Crystal & Space group & Method & Wire-grid extinction ratio at 193 nm [dB] & Wire-grid transmittance at 193 nm [%] \\
\hline
Cs$_{2}$AsTe$_{3}$ & P2$_{1}$/c & Meep, on r2SCAN+rVV10 with the gap of HSE06 & 26.1 & 28 \\